First-principles data

Q: What does r²SCAN-D4/SMD//B3LYP-D4 give for the cleavage of the Ge–Ge bond in GeH2(GeH3)-GeH3 (Ge cluster model) by F⁻ in aqueous solution (3 additional explicit water molecules, 1 M etchant, direct pathway without adduct formation) (remark: this method missed its lab check; no saddle was found, so a constrained structure stands in for it)?
A: The ΔG(TS1) vs. separated reactants (Ge-F forms, Ge-Ge breaks, 25 °C) is 145.5 kJ/mol.

Q: What does r²SCAN+rVV10 give for WOCl4 on a clean silicon (100) surface, p(2×2) reconstruction with asymmetric (buckled) dimers (coverage 0.85 per nm², reacted: split into WOCl2 (on Si) and 2 × Cl (on Si), 2 W-Cl bonds opened) (remark: this method missed its lab check; other products may be lower)?
A: The ΔE_ads, reactive, from the gas phase (exothermic < 0) is -4.31 eV.